Calculated properties

With DFT (PBEsol), we obtain for the (101) surface plane of MoTa6 (I4/mmm) (9.6 Å film) a work function of 3.82 eV.
Calculations on the (100) surface plane of Cu2Co5 (Immm) (4.9 Å film) with DFT (r2SCAN) yield a work function of 4.40 eV.
With DFT (PBEsol), we obtain for a (100)-oriented film of ZnAuNi2 (about 8 Å thick (on the ordered crystal's own axes)) a work function of 5.08 eV.
Calculations on the (101) surface of CaCu4Zn4 (I4/m) (3.8 Å film) with r2SCAN+D3(BJ) yield a work function of 3.97 eV.
Calculations on a neutral missing Pd atom in a sheet of PdGeSe4 (36-atom cell) with TASK yield a work function of 5.93 eV.
With hybrid DFT (HSE06), we obtain for the (100) surface plane of Al2Pt5Y (I4/mmm) (8.1 Å film) a work function of 4.42 eV.
With HISS, we obtain for the (001) surface plane of CrTa2 (I4/mmm) (9.7 Å film) a work function of 4.26 eV.
With DFT (PBEsol), we obtain for the (001) surface plane of InCu3Ag (P-1) (18.2 Å film) a work function of 4.40 eV.
With DFT (PBEsol), we obtain for the (001) surface plane of W2Ti2C3 (C2/m) (5.1 Å film) a work function of 4.38 eV.
With vdW-DF2, we obtain for the (100) surface plane of PdRuLaSi2 (I-4m2) (8.2 Å film) a work function of 3.79 eV.
With DFT (PBEsol), we obtain for the (001) surface plane of Cr2CoSe4 (C2/m) (10.9 Å film) a work function of 4.96 eV.
With HSE03, we obtain for the (11-20) surface plane of ZnNiPd2Sc4 (R-3m) (6.9 Å film) a work function of 3.52 eV.
With HSEsol, we obtain for the (001) surface of YZn2Ge2 (Cmcm) (7.9 Å film) a work function of 4.07 eV.
Calculations on the (10-11) surface of W7Co6 (R-3m) (8.1 Å film) with DFT (r2SCAN) yield a work function of 4.63 eV.
Calculations on the (110) surface of HfTa4C5 (I4/m) (10.0 Å film) with DFT (PBEsol) yield a work function of 3.90 eV.
With HSE06+D3(BJ), we obtain for a freestanding sheet of CuAgS6 (C2/m) (2 layers) a work function of 5.40 eV.
With MVS, we obtain for the (10-10) surface of YAuIn (P-62m) (19.8 Å film) a work function of 3.48 eV.
With hybrid DFT (HSE06), we obtain for the (11-20) surface of CaPtGa (P-6m2) (4.3 Å film) a work function of 3.16 eV.
Calculations on a freestanding sheet of MoZrS2Te2 (Cm) (1 layer) with DFT-LDA (remark: doubtful) yield a work function of 5.92 eV.
With DFT-LDA, we obtain for the (100) surface plane of Sc2Y2Ge2N (I4/mmm) (6.4 Å film) a work function of 3.52 eV.
With DFT (r2SCAN), we obtain for the (100) surface plane of AlAu2Ca2 (C2/c) (19.7 Å film) a work function of 2.69 eV.
Calculations on the (110) surface plane of ordered Sr0.5Ca1.5Zn (P4/mmm) (10.5 Å film) with hybrid DFT (HSE06) yield a work function of 2.87 eV.
Calculations on the (100) surface plane of YGeS (I4/mmm) (5.6 Å film) with DFT (PBEsol) yield a work function of 4.11 eV.
With hybrid DFT (HSE06), we obtain for the (001) surface plane of epsilon-FeSi (P2_13) (4.4 Å film) (remark: doubtful) a work function of 4.05 eV.